{"formula": "indium zinc oxide (amorphous, 1 In per 5 Zn)", "case": "O atom (bonded to 4 Zn; 3.83 Å from the defect) at interstitial H (charge +1; as a hydroxyl; nearest metals Zn at 2.2 Å, Zn at 2.4 Å, Zn at 2.4 Å, Zn at 2.7 Å and In at 2.7 Å)", "xc": "r²SCAN", "remark": "such values missed their lab check; a learned potential made the glass; includes a lasting rearrangement of the glass; the sign means little, as η is near 1", "¹⁷O QCC (C_Q) [MHz]": 2.98, "quadrupolar asymmetry": 0.92}
{"formula": "amorphous In-Ga-Zn oxide (In:Ga:Zn = 3:2:1)", "case": "O atom (bonded to 1 In, 1 Ga and 2 Zn at 1.86 to 2.44 Å), defect-free, quenched sample 7", "xc": "HSE06 on r2SCAN geometries", "remark": "such values missed their lab check; a learned potential made the glass", "¹⁷O QCC (C_Q) [MHz]": -1.71}
{"formula": "amorphous In-Ga-Zn oxide (In:Ga:Zn = 10:1:1)", "case": "O atom (bonded to 3 In and 1 Zn; 3.11 Å from the defect) at an O vacancy (charge 0; the missing O was bonded to 2 In and 1 Ga; nearest metals In at 1.7 Å, Ga at 1.8 Å, In at 2.6 Å, Zn at 3.7 Å and Ga at 3.8 Å)", "xc": "LAK on r2SCAN geometries", "remark": "such values missed their lab check; a learned potential made the glass; the sign means little, as η is near 1", "¹⁷O QCC (C_Q) [MHz]": 2.57}
{"formula": "amorphous Ga-Zn oxide (Ga:Zn = 1:1)", "case": "O atom (neighbours Ga at 1.82 Å (which has 4 O), Ga at 1.86 Å (4 O), Zn at 1.93 Å (3 O); 2.8 Å from the defect) at an O vacancy holding one H (charge +1; as H on metal; the missing O was bonded to 2 Ga and 1 Zn; nearest metals Ga at 1.8 Å, Zn at 2.0 Å, Ga at 3.1 Å, Ga at 3.5 Å and Zn at 3.6 Å)", "xc": "r²SCAN", "remark": "such values missed their lab check; a learned potential made the glass", "¹⁷O QCC (C_Q) [MHz]": 5.45, "quadrupolar asymmetry": 0.24}
{"formula": "indium zinc oxide (amorphous, 1 In per 1 Zn)", "case": "O atom (bonded to 2 In and 2 Zn; 2.84 Å from the defect) at an O vacancy holding one H (charge -1; as H on metal; the missing O was bonded to 1 In and 2 Zn; nearest metals Zn at 1.7 Å, Zn at 1.9 Å, In at 2.1 Å, Zn at 3.3 Å and Zn at 3.5 Å)", "xc": "HSE06 on r2SCAN geometries", "remark": "such values missed their lab check; a learned potential made the glass; it may ionize in a larger cell; metals trap two of the electrons, and in HSE06 such forms are almost never as stable as charge +1", "¹⁷O QCC (C_Q) [MHz]": -1.29}
{"formula": "indium gallium oxide (amorphous, 3 In per 1 Ga)", "case": "O atom (bonded to 4 In; 3.13 Å from the defect) at an O vacancy (charge +2; the missing O was bonded to 3 In and 1 Ga; nearest metals In at 2.1 Å, Ga at 2.4 Å, In at 2.5 Å, In at 2.7 Å and Ga at 3.3 Å)", "xc": "HSE06 on r2SCAN geometries", "remark": "such values missed their lab check; a learned potential made the glass", "¹⁷O QCC (C_Q) [MHz]": -3.14}
{"formula": "amorphous 1:1:2 indium-gallium-zinc oxide", "case": "O atom (bonded to 2 In and 1 Ga; 3.21 Å from the defect) at an O vacancy with one H 4.3 Å away (charge -1; as H on metal; the missing O was bonded to 2 In and 2 Zn; the metals nearest to the vacant site are In at 1.7 Å, Zn at 1.9 Å, Zn at 2.0 Å, Zn at 2.6 Å and Zn at 3.3 Å)", "xc": "r²SCAN", "remark": "such values missed their lab check; a learned potential made the glass; it may ionize in a larger cell; metals trap two of the electrons, and in HSE06 such forms are almost never as stable as charge +1; includes a lasting rearrangement of the glass", "¹⁷O QCC (C_Q) [MHz]": 3.18, "quadrupolar asymmetry": 0.81}
{"formula": "amorphous In-Ga-Zn oxide (In:Ga:Zn = 5:1:6)", "case": "O atom (bonded to 3 In and 1 Ga at 1.87 to 2.39 Å), defect-free, quenched sample 7", "xc": "r²SCAN", "remark": "such values missed their lab check; a learned potential made the glass", "¹⁷O QCC (C_Q) [MHz]": 2.73, "quadrupolar asymmetry": 0.76}
{"formula": "gallium zinc oxide (amorphous, 5 Ga per 1 Zn)", "case": "O atom (bonded to 1 Ga and 3 Zn; 3.79 Å from the defect) at an O vacancy with one H 3.9 Å away (charge -1; as H on metal; the missing O was bonded to 2 Ga and 2 Zn; the metals nearest to the vacant site are Ga at 1.4 Å, Ga at 1.7 Å, Ga at 2.1 Å, Ga at 3.0 Å and Ga at 3.6 Å)", "xc": "LAK on r2SCAN geometries", "remark": "such values missed their lab check; a learned potential made the glass; metals trap two of the electrons", "¹⁷O QCC (C_Q) [MHz]": -2.72}
{"formula": "amorphous In-Ga-Zn oxide (In:Ga:Zn = 2:1:3)", "case": "O atom (bonded to 2 In and 1 Zn; 3.71 Å from the defect) at an O vacancy (charge +2; the missing O was bonded to 2 In and 1 Zn; nearest metals Zn at 2.3 Å, In at 2.3 Å, In at 2.8 Å, In at 3.1 Å and In at 3.2 Å)", "xc": "LAK on r2SCAN geometries", "remark": "such values missed their lab check; a learned potential made the glass", "¹⁷O QCC (C_Q) [MHz]": 3.55}
{"formula": "low-density a-InGaZnO4 (ρ = 5.24 g/cm³)", "case": "O atom (bonded to 2 In and 1 Ga; to 2 In, 1 Ga and 1 Zn without the defect; 3.59 Å from the defect) at an O vacancy with one H 2.4 Å away (charge -1; as H on metal; the missing O was bonded to 1 Ga and 2 Zn; the metals nearest to the vacant site are Zn at 1.5 Å, Ga at 1.6 Å, Zn at 1.6 Å, Zn at 3.5 Å and Ga at 3.6 Å)", "xc": "r²SCAN", "remark": "such values missed their lab check; a learned potential made the glass; metals trap two of the electrons, and in HSE06 such forms are almost never as stable as charge +1", "¹⁷O QCC (C_Q) [MHz]": 4.27, "quadrupolar asymmetry": 0.29}
{"formula": "amorphous 1:3:6 indium-gallium-zinc oxide", "case": "O atom (bonded to 1 Ga and 3 Zn at 1.94 to 2.22 Å), defect-free, quenched sample 5", "xc": "r²SCAN", "remark": "such values missed their lab check; a learned potential made the glass", "¹⁷O QCC (C_Q) [MHz]": 3.21, "quadrupolar asymmetry": 0.63}
{"formula": "indium zinc oxide (amorphous, 2 In per 1 Zn)", "case": "O atom (bonded to 2 In and 2 Zn; 2.85 Å from the defect) at an O vacancy (charge +2; the missing O was bonded to 3 In and 1 Zn; nearest metals In at 2.3 Å, In at 2.3 Å, In at 2.6 Å, Zn at 2.7 Å and In at 3.3 Å)", "xc": "LAK on r2SCAN geometries", "remark": "such values missed their lab check; a learned potential made the glass; includes a lasting rearrangement of the glass", "¹⁷O QCC (C_Q) [MHz]": -1.76}
{"formula": "amorphous In-Ga-Zn oxide (In:Ga:Zn = 1:4:1)", "case": "O atom (bonded to 2 Ga and 1 Zn at 1.83 to 1.93 Å), defect-free, quenched sample 6", "xc": "r²SCAN", "remark": "such values missed their lab check; a learned potential made the glass", "¹⁷O QCC (C_Q) [MHz]": 5.86, "quadrupolar asymmetry": 0.09}
{"formula": "gallium zinc oxide (amorphous, 2 Ga per 1 Zn)", "case": "O atom (bonded to 3 Ga; 3.55 Å from the defect) at interstitial H (charge -1; as H on metal; nearest metals Ga at 1.5 Å, Ga at 3.3 Å, Zn at 3.3 Å, Ga at 3.3 Å and Ga at 3.4 Å)", "xc": "HSE06 on r2SCAN geometries", "remark": "such values missed their lab check; a learned potential made the glass; usually not the lowest form at this charge; includes a lasting rearrangement of the glass; the sign means little, as η is near 1", "¹⁷O QCC (C_Q) [MHz]": 5.00}
{"formula": "indium gallium oxide (amorphous, 2 In per 1 Ga)", "case": "O atom (bonded to 1 In and 2 Ga; 3.45 Å from the defect) at an O vacancy (charge 0; the missing O was bonded to 3 In; nearest metals In at 1.6 Å, In at 1.9 Å, In at 2.3 Å, In at 3.3 Å and In at 3.5 Å)", "xc": "r²SCAN", "remark": "such values missed their lab check; a learned potential made the glass", "¹⁷O QCC (C_Q) [MHz]": 4.36, "quadrupolar asymmetry": 0.61}
{"formula": "amorphous In-Ga-Zn oxide (In:Ga:Zn = 1:3:2)", "case": "O atom (of a hydroxyl; neighbours Ga at 1.88 Å (which has 5 O), Zn at 1.96 Å (4 O); H at 1.002 Å; 1.0 Å from the defect) at interstitial H (charge +1; as a hydroxyl; nearest metals Zn at 2.3 Å, Ga at 2.3 Å, Zn at 2.8 Å, Ga at 2.9 Å and Ga at 3.0 Å)", "xc": "LAK on r2SCAN geometries", "remark": "such values missed their lab check; a learned potential made the glass; includes a lasting rearrangement of the glass; the sign means little, as η is near 1", "¹⁷O QCC (C_Q) [MHz]": 5.22, "quadrupolar asymmetry": 0.93}
{"formula": "indium zinc oxide (amorphous, 1 In per 2 Zn)", "case": "O atom (bonded to 1 In and 3 Zn; 3.75 Å from the defect) at interstitial H (charge +1; as a hydroxyl; nearest metals Zn at 2.4 Å, Zn at 2.4 Å, Zn at 2.5 Å, Zn at 2.6 Å and In at 2.6 Å)", "xc": "HSE06 on r2SCAN geometries", "remark": "such values missed their lab check; a learned potential made the glass; the sign means little, as η is near 1", "¹⁷O QCC (C_Q) [MHz]": 2.81}
{"formula": "amorphous In-Ga oxide (In:Ga = 1:2)", "case": "O atom (bonded to 1 In and 2 Ga; 3.03 Å from the defect) at an O vacancy (charge +2; the missing O was bonded to 3 Ga; nearest metals Ga at 2.1 Å, Ga at 2.4 Å, Ga at 2.5 Å, In at 3.2 Å and Ga at 3.3 Å)", "xc": "r²SCAN", "remark": "such values missed their lab check; a learned potential made the glass", "¹⁷O QCC (C_Q) [MHz]": 5.59, "quadrupolar asymmetry": 0.38}
{"formula": "gallium zinc oxide (amorphous, 1 Ga per 2 Zn)", "case": "O atom (bonded to 1 Ga and 2 Zn; 3.22 Å from the defect) at interstitial H (charge -1; as H on metal; nearest metals Zn at 1.6 Å, Ga at 2.9 Å, Zn at 3.0 Å, Zn at 3.2 Å and Ga at 3.4 Å)", "xc": "HSE06 on r2SCAN geometries", "remark": "such values missed their lab check; a learned potential made the glass; usually not the lowest form at this charge", "¹⁷O QCC (C_Q) [MHz]": 4.15}
{"formula": "indium zinc oxide (amorphous, 5 In per 1 Zn)", "case": "O atom (bonded to 4 In; 2.63 Å from the defect) at an O vacancy holding two H (charge +2; as one H on metal and a hydroxyl; the missing O was bonded to 3 In; nearest metals In at 1.9 Å, In at 2.2 Å, In at 2.7 Å, In at 3.1 Å and In at 3.3 Å)", "xc": "HSE06 on r2SCAN geometries", "remark": "such values missed their lab check; a learned potential made the glass", "¹⁷O QCC (C_Q) [MHz]": 1.71}
{"formula": "amorphous In-Ga oxide (In:Ga = 1:5)", "case": "O atom (bonded to 1 In and 2 Ga; 2.68 Å from the defect) at an O vacancy (charge +2; the missing O was bonded to 1 In and 2 Ga; nearest metals Ga at 2.4 Å, Ga at 2.6 Å, In at 2.6 Å, In at 3.0 Å and Ga at 3.1 Å)", "xc": "LAK on r2SCAN geometries", "remark": "such values missed their lab check; a learned potential made the glass; includes a lasting rearrangement of the glass", "¹⁷O QCC (C_Q) [MHz]": 5.13}
{"formula": "amorphous 1:1:4 indium-gallium-zinc oxide", "case": "O atom (bonded to 2 In and 2 Zn at 1.93 to 2.52 Å), defect-free, quenched sample 6", "xc": "HSE06 on r2SCAN geometries", "remark": "such values missed their lab check; a learned potential made the glass", "¹⁷O QCC (C_Q) [MHz]": 2.31}
{"formula": "amorphous 3:1:2 indium-gallium-zinc oxide", "case": "O atom (bonded to 3 In and 1 Zn; to 4 In without the defect; 3.74 Å from the defect) at interstitial H (charge -1; as H on metal; nearest metals Zn at 1.6 Å, Zn at 1.8 Å, Zn at 3.0 Å, Zn at 3.6 Å and Ga at 3.7 Å)", "xc": "r²SCAN", "remark": "such values missed their lab check; a learned potential made the glass; usually not the lowest form at this charge; includes a lasting rearrangement of the glass", "¹⁷O QCC (C_Q) [MHz]": 2.32, "quadrupolar asymmetry": 0.06}